Simulation summary

Compound; Symmetry; Functional; Distance to the next valence band [eV]
orthorhombic Bi₂ScRb₃; No. 72; r²SCAN+rVV10; 0.52